DFT results

Crystal; System; Theory; Remark; Solution energy (rutile GeO2 consumed, monoclinic HfO2 formed) [eV per Ge]; Doping-induced change in the vacuum-level step (face with the higher undoped vacuum level minus face with the lower) [eV]
free-standing (001) slab of monoclinic (P21/c) Hf0.5Zr0.5O2 with 6 cation layers; Hf and Zr in alternate planes, 2×1 cell, bare, doped with 1 Ge for Hf per 53 Å² cell, dopants in the outermost cation layer at the face with the lower vacuum level before doping; PBEsol on r2SCAN+rVV10 geometries; "not checked against measurements; includes a lasting rearrangement of the host"; -0.525; -0.61